First-principles data

rev-vdW-DF2//r²SCAN+rVV10 gives the reaction SiH3Cl(g) → SiH3* + Cl* (dissociative adsorption) at two bonded surface atoms (bare Ge and bare Ge) on hydrogen-passivated germanium (110) surface outside the reaction site (periodic surface cell, 1.36 nm²) (remark: not checked against measurements) an E_ads before reaction (negative = bound) of -0.32 eV and an energy change on going from the separated reactants to the product of -1.24 eV.